Calculated properties

Within AM05, H_i^{×} in zirconium nitride (Zr4N3) (C2/m) (42-atom simulation cell) is found to have a DOS near E_F (about ±0.4 eV) of 0.368 states/eV per atom.

Within r²SCAN+rVV10, the Ti-W-Mn compound TiWMn4 (F-43m) is found to have a DOS near E_F (about ±0.4 eV) of 1.315 states/eV per atom.

Si_Ge in nickel zirconium germanide (Ni2ZrGe2) (I4/mmm) (1-in-10 replacement) was studied in PBEsol, where its DOS near E_F (about ±0.4 eV) equals 0.651 states/eV per atom.

the Nb-Ru compound Nb2Ru (I4/mmm) was studied in r2SCAN, where its DOS near E_F (about ±0.4 eV) equals 0.834 states/eV per atom.

Within optB86b-vdW, Mn substituting for Ti (site 1 of 2) in ZrTi2N3 (P-3m1) (25% Mn) is found to have a DOS near E_F (about ±0.4 eV) of 0.497 states/eV per atom, a spin polarization near the Fermi level of -25.15 %, a net spin magnetization integrated over the cell of 1.266 μ_B and a largest single-site spin moment (m_max) of 1.397 μ_B.

Within PBEsol, Ni8P (I4/mmm) is found to have a DOS near E_F (about ±0.4 eV) of 1.346 states/eV per atom, a spin polarization near the Fermi level of -26.62 % and a largest single-site spin moment (m_max) of 0.332 μ_B.

Within HSEsol, N_i^{×} in Ti-Ru-Cu compound Ti5Ru4Cu (P4/m) (30-atom simulation cell) is found to have a DOS near E_F (about ±0.4 eV) of 0.385 states/eV per atom.

Within vdW-DF3-opt2, hafnium cobalt nickel silicide (HfCo2NiSi5) (P3m1) is found to have a DOS near E_F (about ±0.4 eV) of 0.384 states/eV per atom.

Sb_P in rhodium phosphide (RhP3) (Im-3) (1-in-24 replacement) was studied in HSE06, where its DOS near E_F (about ±0.4 eV) equals 0.088 states/eV per atom.

Ir_Pt in Ba-Pt-Zn compound BaPt2Zn4 (P4_2/mnm) (1-in-8 replacement) was studied in LDA, where its DOS near E_F (about ±0.4 eV) equals 0.308 states/eV per atom.

V_O^{×} (next to 1 Fe and 1 Ru) in barium ruthenium iron oxide (Ba3RuFe2O9) (P-3m1) (30-atom simulation cell) was studied in PBEsol (remark: doubtful), where its DOS near E_F (about ±0.4 eV) equals 0.431 states/eV per atom, its spin polarization near the Fermi level equals 4.48 %, its net spin magnetization integrated over the cell equals 14.18 μ_B and its largest single-site spin moment (m_max) equals 3.084 μ_B.

the Mo-Rh-Cu compound MoRh2Cu (I4/mmm) was studied in r2SCAN, where its DOS near E_F (about ±0.4 eV) equals 0.569 states/eV per atom, its Hill shear modulus equals 107.0 GPa, its polycrystalline Young's modulus (Hill) equals 282.7 GPa, its C11 equals 341.4 GPa, its C12 equals 216.0 GPa and its C13 equals 217.6 GPa.